[DFT-PBE] FeCo in #12, constrained to the RuCo lattice: average nearest-neighbour interatomic distance = 2.448 Å, mean Fe-site bond distance (CN = 12) = 2.631 Å
[DFT-PBEsol] SrAsNO2 in I4/mcm, on the lattice of SrSbNO2: average nearest-neighbour interatomic distance = 2.165 Å, mean As-site bond distance (CN = 6) = 2.014 Å